## hexagonal Nb₃W₂C₅ [P6̄m2]
MACE-MPA-0 (machine-learned potential) results
lowest optical phonon frequency at Γ (imaginary shown as negative): 63.53 1/cm

## trigonal VMoCr₂N₄ [P3m1], +2.4% biaxial strain in the (0001) plane, other dimensions held
r²SCAN results
DOS within ~0.2 eV of E_F: 0.557 states/eV per atom
strain-induced change in total energy: 23.79 meV/atom
average in-plane normal stress (+ tensile, − compressive): 17.30 GPa

## TiOs2Sn [Fm-3m], on the lattice of TiOs2Ge
r²SCAN results
calculated bandgap energy: 0.00 eV

## rhombohedral Al₆GaP₄As₃ [R3m], -1% biaxial strain in the (11-20) plane
r²SCANh results
calculated bandgap energy: 2.04 eV

## trigonal Zr₃SnSSe₇ [P3m1]
r²SCAN+D3(BJ) results
lowest optical phonon frequency at Γ (imaginary shown as negative): 16.18 1/cm

## orthorhombic Cu₃MgB [Amm2]
HSE06 results
lowest optical phonon frequency at Γ (imaginary shown as negative): 59.12 1/cm

## tetragonal Al₃CoAg₂ [P4/mmm]
PBEsol results
DOS within ~0.2 eV of E_F: 0.325 states/eV per atom
spin polarization near E_F: -25.46 %
Voigt–Reuss–Hill shear modulus: 52.06 GPa
E_Hill: 137.7 GPa
elastic modulus C11: 198.3 GPa
elastic modulus C12: 94.45 GPa

## rhombohedral AlMg₃Ca₂ [R3̄m]
PET-OMAD-S (machine-learned potential) results
lowest optical phonon frequency at Γ (imaginary shown as negative): 119.9 1/cm

## tetragonal NbSr₂O₄ [I4/mmm], at 5 GPa
HSE06 results
remark: without LO-TO splitting
highest Γ-point phonon frequency: 659 1/cm

## rhombohedral AgSb₃ [R3̄m]
PET-OMat-S (machine-learned potential) results
E_f: 0.09 eV/atom

## orthorhombic MoYO₃ [Pnma], +2.4% uniaxial strain along [001]
r²SCAN results
remark: not the ground state
calculated bandgap energy: 0.60 eV

## tetragonal NiV [P4/mmm]
MS2 results
DOS within ~0.2 eV of E_F: 0.838 states/eV per atom
mean magnitude of the group velocity on the Fermi surface: 3.745 10⁵ m/s